DFT results

GGA-PBEsol gives the (100) surface plane of Ni2FeMn (I-4m2) (3.5 Å thick) (remark: not the ground state) a workfunction of 4.16 eV.

r²SCAN gives the (110) surface plane of BiPtHf (I4mm) (7.2 Å thick) a workfunction of 3.88 eV.

GGA-PBE gives the (100) surface plane of NiLaBP (P4/nmm) (10.1 Å thick) a workfunction of 3.13 eV.

GGA-PBE predicts that the (111) surface plane of Ti2Ni (Fm-3m) (6.8 Å thick) has a workfunction of 2.97 eV.

r²SCAN gives the (111) surface of L12 LaPd3 (Pm-3m) (12.2 Å film) a workfunction of 3.55 eV.

GGA-PBEsol predicts that the (11-20) surface plane of WTiCN (P3m1) (7.2 Å thick) has a workfunction of 4.24 eV.

GGA-PBE gives the (110) surface plane of D03-ordered CoFe3 (6.0 Å thick) a workfunction of 4.79 eV.

LDA gives the (11-20) surface plane of ordered Ga0.2Al0.8Sb (R3m) (6.5 Å thick) (remark: doubtful) a workfunction of 4.89 eV.

GGA-PBE gives the (100) surface plane of Bi2MnCa (P4/nmm) (9.0 Å thick) (remark: not the ground state) a workfunction of 3.56 eV.

GGA-PBE predicts that the (100) surface plane of ordered MgSn0.5Si0.5N2 (I-4) (7.1 Å thick) has a workfunction of 5.40 eV.

GGA-PBEsol predicts that the (100) surface plane of Ir3V (I4/mmm) (3.8 Å thick) has a workfunction of 5.10 eV.

GGA-PBEsol predicts that the (110) surface of Ta2ReRu (Fm-3m) (4.5 Å film) has a workfunction of 4.49 eV.

GGA-PBEsol predicts that the (010) surface of FeCoB (Ima2) (7.5 Å film) has a workfunction of 3.97 eV.

r²SCAN gives the (010) surface of Pd2GeSi (P21/m) (7.0 Å film) a workfunction of 4.58 eV.

GGA-PBE gives a (001) film of MgAg2 (about 10 Å thick ({0001} on the underlying hexagonal axes), with Hg for the outermost Ag) (remark: doubtful: the cells may differ in a second way, such as a distortion that only some of them made, so their differences needn't come from the stated change) a workfunction of 4.02 eV.

RPBE predicts that a thin film exposing the (111) face of Zr (zirconium) (with a thickness of about 10 Å) has a workfunction of 4.14 eV.

GGA-PBE predicts that the (010) surface plane of NiPtGe2 (P21/m) (7.2 Å thick) has a workfunction of 4.66 eV.

GGA-PBEsol predicts that a thin film exposing the (100) face of NiGe (nickel monogermanide) (with a thickness of about 8 Å) has a workfunction of 4.69 eV.

GGA-PBEsol predicts that the (001) surface plane of PdSi (palladium monosilicide) (P213) (4.8 Å thick) has a workfunction of 4.75 eV.

vdW-DF-cx predicts that a freestanding sheet of O1-cobalt(IV) oxide (3-layer-thick film) (remark: doubtful) has a workfunction of 7.70 eV.

GGA-PBEsol predicts that the (110) surface plane of Ag2AuTi (P4/mmm) (9.5 Å thick) has a workfunction of 4.54 eV.

SCAN predicts that a sheet of MoSe2 (P21/m) (4 layers) has a workfunction of 5.34 eV. Experiment gives MoSe2 (phase not stated) a work function of 4.3 eV (monolayer, 298 K, n-type, transferred onto graphene on SiC, Kelvin probe microscopy).

GGA-PBE predicts that the (110) surface of TaW3 (Fm-3m) (4.5 Å film) has a workfunction of 4.52 eV.

GGA-PBEsol predicts that the (10-10) surface plane of HfN (hafnium mononitride) (P63/mmc) (10.8 Å thick) has a workfunction of 3.81 eV. Measurements on HfN (Fm-3m) find a work function of 3.7 eV.